DFT results

Pd5Ag2Sb (I4/mmm), (112) surface by DFT (r2SCAN) => E_vac − E_F 4.53 eV
Pd₁₅InB₈ (Cm) by DFT (r2SCAN) => volume per atom 13.0 A^3/atom
Ag₁₆In₈Al₇BSe₃₂ (I-4) by HSEsol => computed electronic band gap E_g with SOC included 1.47 eV, D_calc 5.55 g/cm^3, ΔE vs. competing phases 5 meV atom⁻¹
vysotskite (palladium sulfide) (P4₂/m), interstitial Au atom by the study of a defect (r²SCAN, against HSE06's band edges) => energy of formation of the defect with the Fermi energy at the gap centre, in the growth limit that favours it 1.45 eV, midgap interstitial formation energy E_form relative to the elemental phase 1.45 eV